Ge at the Σ9 (221)[1-10] symmetric tilt grain boundary in fcc Rh, substituting for Rh 3.6 Å from the boundary plane, one solute atom per 0.87 nm² | r²SCAN (remark: this method missed its lab check) | impurity segregation energy with respect to the substitutional position in bulk Rh (negative = attractive) -0.04 eV